First-principles data

Q: What does r²SCAN give for Ag₂Mg₂SeO₆ [C2/m]?
A: The electron effective mass m_e* at 13° from the (001) normal is 0.43 m₀, the electron mass parallel to the b-axis is 0.57 m₀ and the effective mass of electrons at an angle of 13° to the crystallographic a axis is 0.73 m₀.

Q: What does r2SCAN+U give for Li2MnF6 [P-3m1]?
A: The effective mass of electrons in the (001) plane is 42 m₀ and the m_e* along c is 44 m₀.